Computed values

reaction AlH3(N(CH3)3)* → AlH2(N(CH3)3)* + H* on Al/Ni-terminated NiAl(110) precovered with 3.0 (EtCp) per nm², surface cell area 1.64 nm² / rev-vdW-DF2 (remark: this method missed its lab check on clean surfaces' barriers) / transition-state energy relative to the adsorbed reactant 0.14 eV
TaC (Fm-3m), Ir diffusing by the vacancy mechanism, occupying the C lattice site, associated with a missing C atom / DFT (r2SCAN) (remark: not checked against measurements; activation energies built on it missed their lab check) / Em (3D) 3.08 eV / highest transition-state energy among the impurity hops, referenced to the ground-state impurity–vacancy complex 2.08 eV
clean InP(001) (2×4) surface reconstructed with mixed dimers, reaction GeH4(g) → GeH3* + H* (dissociative adsorption; GeH3 goes to the In atom and H to the P atom) at the two atoms of one dimer (bare In and bare P), 2.77 nm² supercell / r²SCAN+rVV10 / zero-point correction to the barrier height measured from the adsorbed reactants -0.10 eV / zero-point energy correction to the transition-state energy relative to the separated reactants -0.09 eV / zero-point energy correction to the adsorption energy before reaction 0.01 eV / ΔZPE of reaction from the separated reactants to the product 0.02 eV
monoclinic ZrO2(-111), hydroxylated with 2.3 nm⁻² terminal OH, 2.3 nm⁻² bridging OH and 2.3 nm⁻² H2O, reaction O-H* + InMe3 → O-InMe2* + CH4 (first ligand exchange), 1.33 nm² surface cell / r²SCAN+rVV10 (remark: not checked against measurements) / net reaction energy including product desorption, from separated reactants to separated products -2.26 eV / energy of the adsorbed products relative to the separated reactants, before desorption -2.45 eV / desorption energy of the gaseous product 0.20 eV
bare monoclinic HfO2(001), surface Hf atom (bonded to 5 O, and to 2 Cl of the adsorbate; 0.8 Å below the adsorbate-free surface's top heavy atom) beside intact adsorbed TaCl5, coverage 0.95 per nm² / r²SCAN+rVV10 (remark: the surface is metastable, as it has a lower form; at best metastable, as a reacted form is lower) / minimum Hf–O bond length 1.93 Å / d_max(Hf–O) 2.42 Å / closest Hf–Cl contact distance to the adsorbate 2.79 Å / d_max(Hf–Cl) to the adsorbate 2.85 Å
gas-phase dissociative electron attachment e⁻ + Y(NH2)(OiPr)2 → Y(OiPr)2 + NH2⁻ / ωB97M-V//ωB97X-D3(BJ) (remark: not checked against measurements) / thermochemical reaction threshold ΔE(0 K) 3.43 eV
atomic Cl adsorbed on Si-terminated CoSi2(111) precovered with 0.7 iPr-dad per nm², 1.49 nm² cell, iPr-dad: 1,4-diisopropyl-1,4-diazabutadiene / rev-vdW-DF2 (remark: this method missed its lab check on clean surfaces) / adsorption energy E_ads (negative = bound) -3.29 eV
KTaO3 (Pm-3m), cubic perovskite phase, loaded in tension along [111] under uniaxial-stress conditions / DFT (r2SCAN) (remark: run without spin, though a magnetic state lies lower at the highest stress; past the first instability in r2SCAN) / ε_trans along [1-10] at ε_axial = +30% -5.7 % / ε_trans along [1-10] at ε_axial = +32.5% -5.9 % / ε_trans along [1-10] at ε_axial = +35% -6.0 % / ε_trans along [1-10] at ε_axial = +37.5% -6.2 % / ε_trans along [1-10] at ε_axial = +40% -6.3 % / ε_trans along [1-10] at ε_axial = +42.5% -6.3 %
an α-In2Se3-type monolayer of Al2SeTe2 (Te-Al-Se-Al-Te from the bottom), uniform polarization reversal at fixed lattice, starting with the fourfold metal below and sixfold above, s is the path length over all atoms / r²SCAN+rVV10 (remark: not checked against measurements) / change in electrostatic potential from the vacuum below to the vacuum above at s = 0.31 Å along the path -1.50 V / change in electrostatic potential from the vacuum below to the vacuum above at s = 0.6 Å along the path -1.38 V / change in electrostatic potential from the vacuum below to the vacuum above at s = 0.88 Å along the path -1.20 V / change in electrostatic potential from the vacuum below to the vacuum above at s = 1.17 Å along the path -0.95 V / change in electrostatic potential from the vacuum below to the vacuum above at s = 1.46 Å along the path -0.68 V / change in electrostatic potential from the vacuum below to the vacuum above at s = 1.75 Å along the path -0.43 V
Zr (P63/mmc), C interstitial migration, direction of maximum diffusivity, which lies in the (001) plane / PBEsol + harmonic transition-state theory on rescaled r²SCAN geometries and vibrations (remark: the same calculation in r2SCAN missed its lab check on diffusivities) / log₁₀[D(100 °C)/(m² s⁻¹)] -32.6 / log₁₀[D(400 °C)/(m² s⁻¹)] -20.7 / log₁₀[D(800 °C)/(m² s⁻¹)] -15.2 / Arrhenius activation energy Ea of diffusion at 400 °C 1.98 eV / common logarithm of the diffusion frequency factor D₀ in m²/s at 400 °C -5.9
dimerized Ge(100)-(2×1) with one OH at the same end of every dimer in the row and one H at the opposite end, etch step (*Ge)2(*GeH)Ge(OH) + HBr(g) → (*Ge)2(*GeH)GeBr + H2O(g) (HBr replacing OH), at the Ge that loses its 1.80 Å bond, starting from O at 1.80 Å and Ge at 2.44, 2.45, 2.52 Å, 1.28 nm² surface cell / rev-vdW-DF2//r²SCAN+rVV10 (remark: not checked against measurements) / reaction energy ΔEr (free reactants → free products) -0.84 eV / reaction energy before product desorption (relative to isolated reactants) -1.41 eV / desorption energy of the gas-phase product 0.57 eV
rutile SnO2 (P42/mnm), Sb on Sn's site next to a vacancy of Sn, in its lowest form at each charge / DFT (r2SCAN) (remark: the supercell may bias an open shell's anisotropy; not checked against measurements) / slope of defect formation energy vs. (001) biaxial tensile strain, charge state -2, Fermi level at VBM -107 meV/% / lowest slope of formation energy vs. tensile strain among defect orientations, uniaxial stress along [100], charge -2, Fermi level at the valence band maximum -32 meV/% / maximum strain derivative of the defect formation energy over orientations, uniaxial tension along [100], charge state -2, Fermi level at the VBM -11 meV/%
gaseous Te(NEtMe)2, name: bis(ethylmethylamido)tellurium / binary-encounter-Bethe (BEB) theory on G0W0 levels//ωB97X-D3(BJ) (remark: not checked against measurements) / electron-impact ionization rate constant (Maxwellian EEDF, Te = 2 eV) 1.5e-15 m³/s / electron-impact ionization rate constant (Maxwellian EEDF, Te = 3 eV) 9.2e-15 m³/s / electron-impact ionization rate constant (Maxwellian EEDF, Te = 5 eV) 4.9e-14 m³/s / electron-impact ionization rate constant (Maxwellian EEDF, Te = 10 eV) 2.2e-13 m³/s
Ni interstitial in a-Y2O3, q = +3, EF = Eg/2 above the VBM, average of the lowest-energy sites of all cells / PBEsol on r²SCAN geometries (remark: not checked against measurements; a learned potential made the glass; the glass settled further in some cells) / solution energy referenced to bulk Ni 3.21 eV / solution energy relative to a free Ni atom -2.25 eV
β-Si3N4(0001) with surface densities of 6.0 nm⁻² for NH2 and 6.0 nm⁻² for NH, band of the rock of CH3 bonded to C (mixed with the C-C stretch of CH3 bonded to C; the 3rd highest in wavenumber of 4 such; 4 modes per cell) at the reacting site after the step N-H* + Mo(NtBu)2(NMe2)2 → N-Mo(NtBu)2(NMe2)* + HNMe2, cell area 1.5 nm² / DFT (PBEsol) (remark: not checked against measurements; the product may have lower forms) / infrared intensity I⊥ (per cell, field perpendicular to the surface plane) 0.6 km/mol
transition state of the gas-phase reaction Ru(cymene) + C6H5OH → RuH(OC6H5)(cymene), singlet path; second reactant: a molecular model of a phenolic hydroxyl; surface modeled: an oxidised carbon mask, or a resist; cymene: p-cymene / ωB97X-D3(BJ) (remark: another of the model's groups binds in the highest saddle, which may lie too low) / H-O distance (breaking bond) 1.25 Å / H-O Mayer bond order (breaking bond) 0.45 / forming Ru–H bond length 1.71 Å / Mayer's bond order for the nascent ruthenium-hydrogen bond 0.50 / forming Ru–O bond length 2.20 Å / Mayer's bond order for the nascent ruthenium-oxygen bond 0.36